Computed values

Al substituting for Ga near the interface of Al₂O₃ on GaN(0001), 6.1 Å into GaN from interface 1, Ga-polarity (0001) face of GaN touching Al₂O₃, 4 bonds to N by HISS (remark: one site in one model; shallow levels aren't counted) → thermodynamically stable charge state for all Fermi levels in the GaN gap 0.00 e
C on N's site with added H near the interface of Si3N4 on the polar faces of GaN, interface 1 (Si₃N₄ on Ga-polar GaN(0001)), 1.4 Å into the GaN by DFT (r2SCAN) (remark: one site in one model; shallow levels aren't counted; its depth differs with its charge) → thermodynamically stable charge state for all Fermi levels in the GaN gap 0.00 e
Ga dangling bond (backed by three N) with Zn in place of the Ga near the interface of Al2SiO5 on GaN(0001), interface 1 (Al₂SiO₅ on Ga-polar GaN(0001)), 0.8 Å into the GaN by DFT (r2SCAN) (remark: one site in one model; shallow levels aren't counted) → thermodynamically stable charge state for all Fermi levels in the GaN gap 0.00 e
S_N near the SiO₂/GaN polar-face interfaces, interface 1 (SiO₂ on Ga-polar GaN(0001)), 3.9 Å into the GaN by DFT (r2SCAN) (remark: one site in one model; shallow levels aren't counted) → thermodynamically stable charge state for all Fermi levels in the GaN gap 1 e